r2SCAN+rVV10 run on Sn2RbCsO3 [R-3m, no. 166] finished: total magnetic moment per atom = 0.00 Bohr magnetons per atom
r²SCAN run on FeMnCu2S4 [I-4, no. 82] finished: total magnetic moment per atom = 0.12 Bohr magnetons per atom
r²SCAN run on RhNiMn2 [P4/mmm, no. 123] finished: total magnetic moment per atom = 2.27 Bohr magnetons per atom
PBE0 run on HfCsF5 [Cmm2, no. 35] finished: total magnetic moment per atom = 0.00 Bohr magnetons per atom
r²SCAN run on C11b Pd2Hf finished: total magnetic moment per atom = 0.00 Bohr magnetons per atom
r2SCAN+rVV10 run on Cs2PaO2F5 [C2/c, no. 15] finished: total magnetic moment per atom = 0.00 Bohr magnetons per atom
r²SCAN run on ErCl3 [Cmcm, no. 63] (remark: 4f moments left out) finished: total magnetic moment per atom = 0.00 Bohr magnetons per atom
HSEsol run on GaInZnSe4 [I-4, no. 82] finished: total magnetic moment per atom = 0.00 Bohr magnetons per atom
r²SCAN run on OsRuAs4 [P2/m, no. 10] finished: total magnetic moment per atom = 0.00 Bohr magnetons per atom
PBE run on BaTa2O6 [P-31m] finished: total magnetic moment per atom = 0.00 Bohr magnetons per atom
r²SCAN run on CuLuRaSe3 [P2_1/m, no. 11] finished: total magnetic moment per atom = 0.00 Bohr magnetons per atom
r²SCAN run on Al4NiY [Cmcm, no. 63] finished: total magnetic moment per atom = 0.00 Bohr magnetons per atom
r²SCAN run on Cd4Mg2Na3P5 [P3m1, no. 156] finished: total magnetic moment per atom = 0.00 Bohr magnetons per atom
r²SCAN run on Lu2O2S [P6_3/mmc, no. 194] finished: total magnetic moment per atom = 0.00 Bohr magnetons per atom
r²SCAN run on TiCuTlTe3 [P2_1/m, no. 11] finished: total magnetic moment per atom = 0.00 Bohr magnetons per atom
r²SCAN run on CuAgTl2Te2 [P-4m2, no. 115] finished: total magnetic moment per atom = 0.00 Bohr magnetons per atom